Calculated properties

With r2SCAN on HSE06 geometries, we obtain for a substitutional Y impurity at the Zr site adjacent to a substitutional Y impurity at the Zr site in zircon (ZrSiO4) (charge -1, spin 1/2, about Cs symmetry, nucleus: Y with 8 O at 2.22 to 2.47 Å, part of the defect, 2.47 Å from the atom with the most spin) a spin density integrated over the atom's Voronoi cell of -0.004 electrons. Calculations on a substitutional N impurity at the O site adjacent to a substitutional N impurity at the O site in monoclinic zirconium(IV) oxide (#14) (charge +2, spin 1, on the O site with 3 Zr at a mean 2.09 Å and the O site with 3 Zr at a mean 2.09 Å, about C1 symmetry, nucleus: O with 3 Zr at 2.04 to 2.14 Å, 3.29 Å from the atom with the most spin) with DD-PBE0 on HSE06 geometries (remark: the ground state is unsure) yield an isotropic hyperfine interaction with the oxygen-17 nucleus of -3.44 MHz, an A_dip(¹⁷O) (A∥ = A_iso + 2A_dip) of -1.96 MHz, an eQV_zz/h at the ¹⁷O nucleus of -0.65 MHz and a spin density integrated over the atom's Voronoi cell of 0.022 electrons. Calculations on a substitutional Na impurity at the Zn site adjacent to a substitutional N impurity at the O site in B4 zinc monoxide (charge +4, C1 symmetry, local vibrational mode: the 3rd highest of 5 found about its light atoms) with RPBE at r2SCAN's lattice (remark: its lab check passed, but had no case like this; further local modes may be missing) yield an ω_harm of 805 cm^-1. Calculations on the bound S–vacancy pair, with the vacancy on the Si site, in tantalum disilicide (TaSi2) (#180) (sulfur with 5 Ta and 7 Si in its coordination shell) with r²SCAN yield a net Bader charge of sulfur of -1.06 e and a sulfur atomic volume V from Bader partitioning of 16.2 Å^3. Calculations on extra Ga atom at an interstitial site near the amorphous HfO2/amorphous InGaZn4O7 interface (4.0 Å into the amorphous InGaZn4O7 from interface 2, bonded to 5 O at charge +3) with HSE06 (remark: one site in one model) yield a net spin polarization N↑ − N↓ in charge state +3 of 0.00 μ_B, a shortest bond length of the Ga atom, to O, charge state +3 of 1.891 Å and an IAO charge of the Ga atom, charge state +3 of 0.93 e. Calculations on an In atom (bonded to 6 O at 2.07 to 2.32 Å) in a-InGaO (In:Ga = 1:1) (non-defective cell, melt-quench realization 5) with LAK on r2SCAN geometries (remark: such values missed their lab check, which had only other elements; a learned potential made the glass) yield a ¹¹⁵In quadrupolar coupling constant C_Q of -278 MHz. With r2SCAN with semicore states, we obtain for an O atom (bonded to 1 In and 3 Zn at 1.94 to 2.18 Å) in a-InZnO (In:Zn = 1:2) (non-defective cell, melt-quench realization 6) (remark: such values missed their lab check; a learned potential made the glass) a ¹⁷O quadrupolar coupling constant C_Q of 2.69 MHz. With r²SCAN, we obtain for a N vacancy defect adjacent to a substitutional Be impurity at the B site in h-boron nitride (#194) (at the measured lattice, charge 0, atom: N with 2 B at 1.40 to 1.42 Å and 1 Be at 1.56 Å, 1.6 Å from the defect) (remark: the vacancy's electrons may be shared out unevenly) a ground-state Bader charge of N of -2.26 e and a Bader charge difference Δq of N (defective minus pristine crystal) of -0.04 e. With LAK on r2SCAN geometries, we obtain for a Ga atom (bonded to 4 O; 3.05 Å from the defect) at an O vacancy holding two H (charge +2; as one H on metal and a hydroxyl; the missing O was bonded to 1 Ga and 2 Zn; nearest metals Ga at 1.7 Å, Zn at 2.1 Å, Zn at 2.1 Å, Zn at 2.9 Å and Zn at 3.8 Å) in amorphous Ga-Zn oxide (Ga:Zn = 1:1) (remark: such values missed their lab check; a learned potential made the glass) a NQCC C_Q for Ga-71 of 11.3 MHz. Calculations on an interstitial H atom adjacent to a substitutional Ga impurity at the Hf site in ordered Hf0.5Zr0.5O2 (#7) (ordered alloy, lowest-energy configuration for each charge state) with HSE06 (remark: not checked against measurements) yield a charge-state transition level (0/2−) referenced to the VBM of 4.32 eV, a dε(0/-2)/dP, referenced to the VBM of 6 meV/GPa and a d(E_C − E_T)/dp, 0/-2 level of 5 meV/GPa. With HSE06, we obtain for Fe on Ga's site next to Si on Ga's site in wurtzite GaN (P63mc) (charge +1, spin 5/2, about C1 symmetry, nucleus: Si with 4 N at 1.77 to 1.79 Å, part of the defect, 3.18 Å from the atom with the most spin) (remark: the isotropic part lacks core polarization) a ²⁹Si Fermi contact term of -1.97 MHz and a b(²⁹Si) (A∥ = a + 2b) of -0.47 MHz. Calculations on copper interstitial close to the SiO2/Si3N4 interface (0.5 Å into the amorphous SiO2 from interface 2, bonded to 2 N + 2 O at charge +2, bonded to 1 N + 1 O + 2 Si at charge -1, Fermi level at the VBM of amorphous Si3N4, against fcc Cu) with HISS (remark: one site in one model; not converged with the cell's size; a hybrid's energy for a metal is a doubtful reference; not checked against measurements) yield a ΔE_f, charge state -1 of 6.72 eV. With LAK on r2SCAN geometries, we obtain for an O atom (neighbours Ga at 1.95 Å (which has 4 O), Ga at 1.95 Å (4 O), In at 2.25 Å (5 O), Zn at 2.32 Å (4 O); 1.58 Å from the defect) at an O vacancy (charge +2; the missing O was bonded to 1 In, 1 Ga and 1 Zn; nearest metals Ga at 1.9 Å, Zn at 2.1 Å, In at 3.0 Å, In at 3.1 Å and In at 3.4 Å) in a-In–Ga–Zn–O with cation ratio In:Ga:Zn = 1:2:1 (remark: such values missed their lab check; a learned potential made the glass; the structure isn't a minimum in HSE06; includes a lasting rearrangement of the glass; the sign means little, as η is near 1) a ¹⁷O quadrupolar coupling constant C_Q of 3.23 MHz and a quadrupolar asymmetry of 0.97. Calculations on an O atom (bonded to 2 Ga and 1 Zn; 2.78 Å from the defect) at an O vacancy with one H 2.2 Å away (charge -1; as H on metal; the missing O was bonded to 2 Ga and 1 Zn; the metals nearest to the vacant site are Ga at 1.4 Å, Ga at 1.6 Å, Zn at 2.4 Å, Ga at 2.7 Å and Zn at 3.1 Å) in a-GaZnO (Ga:Zn = 5:1) with r²SCAN (remark: not checked against measurements; a learned potential made the glass; metals trap two of the electrons; without the cell's charged background, about 0.2 eV higher per unit of positive charge; with the core hole its sign may differ) yield an initial-state contribution to the O 1s binding energy shift from the average over O atoms in the defect-free film of 0.09 eV and a defect-induced initial-state shift in the O 1s binding energy of the same atom of -0.17 eV. Calculations on an interstitial H atom adjacent to a substitutional vanadium impurity at the Si site in 4H-carborundum (4H polytype, charge +1, spin 1/2, on the quasi-cubic site of Si, about C1 symmetry, nucleus: H with 1 C at 1.09 Å and 1 V at 1.85 Å, part of the defect, 1.85 Å from the atom with the most spin) with HSE06 yield an isotropic hyperfine constant a of the ¹H nucleus of -6.05 MHz, a ¹H dipolar hyperfine coupling T (A∥ = a_iso + 2T) of 12.9 MHz, a spin density integrated over the atom's Voronoi cell of 0.023 electrons, an integrated s spin density inside the atomic PAW sphere of -0.001 electrons and a p-orbital spin population in the atom's PAW sphere of 0.001 electrons. With DD-r2SCAN, we obtain for Ga on Al's site next to interstitial H in α-Al2O3 (R-3c) (net spin 0 μB at charge +1 and 1 μB at charge 0, in a metastable form at charge +1) (remark: one charge is never the lowest (negative U); such values missed their lab check) an E(q = +1, R_eq of q = 0) − E(q = +1, R_eq of q = +1) of 4.69 eV.